Calculated properties

With PBEsol, we obtain for MnNb3 (space group Pm-3n) a formation energy from the elements of 0.04 eV atom⁻¹.